[ωB97M-V//ωB97X-D3(BJ)] gas-phase dissociative electron attachment e⁻ + Mo(O)Et → MoEt + O⁻ (remark: not checked against measurements): thermochemical threshold energy at 0 K = 4.57 eV
[HSE] N vacancy near the interface of Si3N4 on the polar faces of GaN, a-Si3N4/GaN(0001) Ga-face, interface 1, 3.7 Å into the a-Si3N4, site bonded to 3 Si (remark: one site in one model; a metastable level; the defect moves or rebonds away from this site; includes a wider rearrangement of the stack; not converged with the cell's size; this method missed its lab check): transition level above valence band of amorphous Si3N4 (0/-1) = 1.75 eV, transition level below conduction band of amorphous Si3N4 (0/-1) = 2.69 eV
[GGA-PBEsol] a 4-atom Ru cluster on bare tetragonal W2N(001), of the β-Mo2N type, lowest flat-lying form (remark: the surface is metastable, as it has a lower form): shortest Ru-Ru distance within the cluster = 2.64 Å, shortest distance to a surface N atom = 1.89 Å, net Bader charge on the cluster = -1.72 e, net Hirshfeld spin moment on the cluster = 0.0 μB, adhesion energy against the free cluster frozen in this shape (positive if bound) = 19.89 eV
[RPBE + transition-state theory with r2SCAN vibrations] vacant Si site on the Si-terminated (010) facet of ZrSi (structure type CrB), ideal bulk truncation, energetically most favorable termination (remark: the same calculation in r2SCAN missed its lab check on pure metals' adatoms): log10 of the defect's own diffusion coefficient in cm²/s at 300 °C (across [001]) = -20.1, log10 of the surface mass-transport diffusivity δD in cm³/s at 100 °C (across [001], stoichiometric crystal) = -57.2, log10 of the surface mass-transport diffusivity δD in cm³/s at 300 °C (across [001], stoichiometric crystal) = -40.6, log10 of the surface mass-transport diffusivity δD in cm³/s at 400 °C (across [001], stoichiometric crystal) = -36.0